Computed values

ωB97X-D3(BJ) predicts that vapor-phase SiHCl insertion into a bond of NbF5 producing Nb(SiHClF)F4 has a r(Nb–F) of the reacting bond in the first reactant of 1.87 Å, a BO_Mayer(Nb–F) of the reacting bond in reactant 1 of 0.93 and a Hirshfeld charge of Nb in the first reactant of 1.16 e.